formula, symmetry, system, theory, remark, E_form [eV]
PbSrBa2Se4, "P2/m, no. 10", "neutral barium vacancy (site 2 of 2), 32 atoms per supercell, pure elements as reference", SOGGA, doubtful: it includes the strain energy of another functional's geometry, 6.7